compound & symmetry & functional & result \\
\hline
Zr$_{5}$Rh & C2/m, no. 12 & DFT-r2SCAN & shear modulus G 42.5 GPa; modulus of elasticity in tension 112 GPa; Poisson's ratio ν 0.32; mass density 7.29 g cm⁻³; K 101 GPa; universal anisotropy index (5G_V/G$_{R}$ + K$_{V}$/K$_{R}$ − 6) 0.53 \\
CaCu$_{6}$Ga$_{6}$ & Immm, no. 71 & DFT-r2SCAN & smallest copper–copper separation d$_{min}$ 2.52 Å; first-neighbor distance r(Cu–Ga) 2.52 Å; smallest gallium–gallium separation d$_{min}$ 2.60 Å; first-neighbor distance r(Ca–Ga) 2.96 Å \\